Computed values

Task: estimate the one-shot HSE06 on r2SCAN+rVV10 orbitals and geometries result for a freestanding (001)-oriented film of TiO2 in the α-PbO2 structure (Pbcn, 6 cation layers thick) (2×1 slab with HF adsorbed on both sides, 2 per 50 Å² on each, indexed to a 4.5 × 5.5 × 4.9 Å cell) (remark: not checked against measurements; sensitive to the arrangement of H; one-shot gaps come out too wide in this compound; the k-mesh can miss a band edge).
Answer: electron affinity referenced to the mean vacuum level of the two surfaces 4.05 eV and calculated energy band gap (counting any surface states) 4.67 eV